First-principles data

Ti2ZnSi4 (Cmcm)
functional: r2SCAN
ρ: 4.61 g/cm3
ΔE vs. competing phases: 41 meV/atom
cohesive energy Ec: 4.64 eV atom⁻¹
density of states at the Fermi level: 0.21 per eV per atom

Sm₂Mo₂C₃ (P2₁/c)
functional: r2SCAN
ρ: 8.14 g/cm3
ΔE vs. competing phases: 19 meV/atom
density of states at the Fermi level: 0.33 per eV per atom

Y₂GaSn (P2₁/m)
functional: r2SCAN+rVV10
ρ: 5.97 g/cm3
ΔE vs. competing phases: 6 meV/atom
cohesive energy Ec: 4.64 eV atom⁻¹
density of states at the Fermi level: 0.61 per eV per atom

BaLa5Se8 (I-4)
functional: r2SCAN+rVV10
ρ: 6.34 g/cm3
ΔE vs. competing phases: 7 meV/atom
cohesive energy Ec: 5.56 eV atom⁻¹
density of states at the Fermi level: 0.65 per eV per atom

KBa₂I₅ (P2₁/c)
functional: r2SCAN+rVV10
ρ: 4.58 g/cm3
ΔE vs. competing phases: 2 meV/atom
cohesive energy Ec: 3.57 eV atom⁻¹
experiment: KBa2I5 (P21/c): density 4.52 g/cm³ (single crystal, 4% Eu-doped)

Ti₂Cr₂C₃ (R3̄m), spin-unpolarized
functional: r2SCAN
ρ: 5.61 g/cm3
cohesive energy Ec: 6.06 eV atom⁻¹
density of states at the Fermi level: 0.692 per eV per atom

Pt₃Ga₅Ge (C2/c)
functional: r2SCAN
ρ: 10.61 g/cm3
ΔE vs. competing phases: 4 meV/atom
cohesive energy Ec: 4.48 eV atom⁻¹
density of states at the Fermi level: 0.40 per eV per atom

Ba₃Al₂O₆ (I4/mmm)
functional: r2SCAN
ρ: 5.73 g/cm3
ΔE vs. competing phases: 144 meV/atom
cohesive energy Ec: 5.77 eV atom⁻¹

PtPb₄ (Ccce)
functional: r2SCAN
ρ: 12.23 g/cm3
ΔE vs. competing phases: -34 meV/atom
cohesive energy Ec: 3.56 eV atom⁻¹
density of states at the Fermi level: 0.38 per eV per atom

Sc₂Rh₃Au₃ (Pmmm)
functional: r2SCAN
ρ: 12.76 g/cm3
ΔE vs. competing phases: -1 meV/atom
cohesive energy Ec: 5.04 eV atom⁻¹
density of states at the Fermi level: 0.84 per eV per atom

Mg5Pd2 (P63/mmc)
functional: r2SCAN
ρ: 4.20 g/cm3
ΔE vs. competing phases: -4 meV/atom
cohesive energy Ec: 2.86 eV atom⁻¹
density of states at the Fermi level: 0.38 per eV per atom

CaNi₂Cu₃ (Cmmm)
functional: r2SCAN
ρ: 6.87 g/cm3
ΔE vs. competing phases: -3 meV/atom
cohesive energy Ec: 3.95 eV atom⁻¹
density of states at the Fermi level: 0.48 per eV per atom

W23TcN48 (C222)
functional: r2SCANh
ρ: 5.61 g/cm3
ΔE vs. competing phases: 217 meV/atom

Mn3Ga4 (P4/mmm)
functional: r2SCAN
ρ: 6.83 g/cm3
ΔE vs. competing phases: 71 meV/atom
cohesive energy Ec: 3.15 eV atom⁻¹
density of states at the Fermi level: 0.39 per eV per atom

GaCrO₃ (R3̄)
functional: r2SCAN
ρ: 5.82 g/cm3
ΔE vs. competing phases: 19 meV/atom
cohesive energy Ec: 5.21 eV atom⁻¹

Ta₃Ga₂N (P4₁32)
functional: r2SCAN+rVV10
ρ: 13.71 g/cm3
ΔE vs. competing phases: 48 meV/atom
cohesive energy Ec: 6.64 eV atom⁻¹
density of states at the Fermi level: 0.26 per eV per atom